Calculated properties

Within PBEsol on rescaled r²SCAN geometries, a freestanding 1.13-nm-thick (110)-oriented thin film of MoSi2 [I4/mmm] (5 layers of atoms, upper face decorated with ordered nitrogen adatoms (5.6 nm⁻²), J ∥ [1-1-1], T = 300 K) (remark: not checked against measurements) is found to have a ballistic conductance per unit width of 4.24 G₀/nm, a Sharvin conductance per unit cross section GSh/A of 0.291 ×10¹⁵ S/m², a ballistic conductance per area normalized to the bulk value of 1.87, a conductivity relative to bulk at the same constant relaxation time of 0.979 and a ballistic conductance ratio G/G_clean (same crystallographic direction) of 0.849. Within PBEsol on rescaled r²SCAN geometries, a freestanding 0.68-nm-thick (110)-oriented thin film of Ir [Fm-3m] (5 layers of atoms, upper face decorated with ordered fluorine adatoms (9.5 nm⁻²), J ∥ [001], T = 300 K) (remark: not checked against measurements; functionals differ widely on its moments) is found to have a Sharvin conductance per width GSh/W at a Fermi-level offset of -0.2 eV of 9.00 G₀/nm, a Sharvin conductance per width GSh/W at a Fermi-level offset of -0.1 eV of 9.23 G₀/nm, a Sharvin conductance per width GSh/W at a Fermi-level offset of +0.1 eV of 8.37 G₀/nm and a Sharvin conductance per width GSh/W at a Fermi-level offset of +0.2 eV of 8.14 G₀/nm. A free-standing 1.05 nm thick (110) film of RuAl [Pm-3m] (5 atomic layers, 300 K, current along [1-10]) was studied in PBEsol on rescaled r²SCAN geometries (remark: not checked against measurements; functionals differ widely on its moments), where its ballistic conductance per unit width equals 12.5 G₀/nm, its Sharvin conductance per unit cross section GSh/A equals 0.923 ×10¹⁵ S/m², its ballistic conductance per area normalized to the bulk value equals 0.673 and its conductivity relative to bulk at the same constant relaxation time equals 0.518. Within RPBE on rescaled r²SCAN geometries, a freestanding 0.5-nm-thick (100)-oriented thin film of TaP [I41md] ([010] transport, 3 ML slab, 300 K) (remark: not checked against measurements) is found to have a Sharvin conductance per width GSh/W at a Fermi-level offset of -0.2 eV of 3.06 G₀/nm, a Sharvin conductance per width GSh/W at a Fermi-level offset of -0.1 eV of 3.06 G₀/nm, a Sharvin conductance per width GSh/W at a Fermi-level offset of +0.1 eV of 2.92 G₀/nm and a Sharvin conductance per width GSh/W at a Fermi-level offset of +0.2 eV of 3.60 G₀/nm. Within r2SCAN, a freestanding 0.41-nm-thick (11-20)-oriented thin film of Os [P63/mmc] ([1-100] transport, 3 ML slab, 300 K) (remark: not checked against measurements; magnetic here, unlike the bulk, perhaps spuriously; functionals differ widely on its moments; another spin state competes) is found to have a Sharvin conductance per width GSh/W at a Fermi-level offset of -0.2 eV of 3.78 G₀/nm, a Sharvin conductance per width GSh/W at a Fermi-level offset of -0.1 eV of 3.26 G₀/nm, a Sharvin conductance per width GSh/W at a Fermi-level offset of +0.1 eV of 3.53 G₀/nm and a Sharvin conductance per width GSh/W at a Fermi-level offset of +0.2 eV of 4.63 G₀/nm. A freestanding 1.71-nm-thick (0001)-oriented thin film of Ru [P63/mmc] ([11-20] transport, 8 ML slab, 300 K) was studied in r2SCAN (remark: not checked against measurements), where its Sharvin conductance per width GSh/W at a Fermi-level offset of -0.2 eV equals 34.3 G₀/nm, its Sharvin conductance per width GSh/W at a Fermi-level offset of -0.1 eV equals 33.4 G₀/nm, its Sharvin conductance per width GSh/W at a Fermi-level offset of +0.1 eV equals 33.7 G₀/nm and its Sharvin conductance per width GSh/W at a Fermi-level offset of +0.2 eV equals 35.1 G₀/nm. Within r2SCAN, a freestanding 1.12-nm-thick (110)-oriented thin film of Mo [Im-3m] (5 layers of atoms, upper face decorated with ordered fluorine adatoms (7.1 nm⁻²), J ∥ [1-1-1], T = 300 K) (remark: not checked against measurements) is found to have a Sharvin conductance per width GSh/W at a Fermi-level offset of -0.2 eV of 15.2 G₀/nm, a Sharvin conductance per width GSh/W at a Fermi-level offset of -0.1 eV of 15.2 G₀/nm, a Sharvin conductance per width GSh/W at a Fermi-level offset of +0.1 eV of 14.9 G₀/nm and a Sharvin conductance per width GSh/W at a Fermi-level offset of +0.2 eV of 15.8 G₀/nm. A freestanding 0.69-nm-thick (100)-oriented thin film of ZrN [Fm-3m] ([001] transport, 3 ML slab, 300 K) was studied in PBEsol on rescaled r²SCAN geometries (remark: not checked against measurements), where its Sharvin conductance per width GSh/W at a Fermi-level offset of -0.2 eV equals 7.40 G₀/nm, its Sharvin conductance per width GSh/W at a Fermi-level offset of -0.1 eV equals 7.91 G₀/nm, its Sharvin conductance per width GSh/W at a Fermi-level offset of +0.1 eV equals 8.19 G₀/nm and its Sharvin conductance per width GSh/W at a Fermi-level offset of +0.2 eV equals 8.10 G₀/nm.